Simulation summary

Task: estimate the AM05 result for Fe₂AlS₂ (space group I4/mmm, no. 139).
Answer: D(E) averaged from about 0.2 eV below to about 0.2 eV above EF 0.301 states/eV per atom